monoclinic Sb2S3 (antimony trisulfide) (C2/m), (20-1) facet, top layer SbS, then SbS and S, from the bulk band edges; r2SCAN+rVV10; ionization energy: 5.08 eV
T-YTaO4 (I41/a), Cl on O's site, in the growth that favours it most; r2SCAN with HSE06 band edges (remark: further charges may be stable); charge-state +1 formation energy (E_F at the VB maximum): -1.76 eV; charge-state 0 formation energy (E_F at the VB maximum): 2.64 eV
K2AgSb3O9 (Pn-3), W on Sb's site; r2SCAN with HSE06 band edges (remark: further charges may be stable); emission bandwidth at 300 K for hole capture by a center of charge 0: 0.61 eV
(010)-oriented orthorhombic SnInAgSc surface (Pmmm), top layer half a plane of AgSn, then ScIn; r2SCAN; E_vac − E_F: 4.58 eV
monoclinic C8H6Br2Cu2N4 (P2_1/c); r2SCAN+rVV10; interlayer binding energy without relaxation of the isolated layer: 37.1 meV Å⁻²; interlayer spacing in the crystal: 5.86 angstrom; shortest interlayer contact: 2.73 angstrom
Al2O3 (C2/m), Li migration by the interstitial mechanism, θ-phase, charge +1; HSE06; energy barrier for migration along [0 1 0]: 0.37 eV
(103)-oriented tetragonal Sn2La4O surface (I4/mmm), top layer La, then La and Sn and, on the other side, top layer La, then Sn; r2SCAN; avg. surface energy γ_s: 0.86 J/m2; mean direction-averaged surface stress (tensile positive): 0.6 N/m
(100)-oriented cubic Ga12PtTb4 surface (Im-3m), top layer Ga, then Tb4Ga2; r2SCAN; E_vac − E_F: 3.55 eV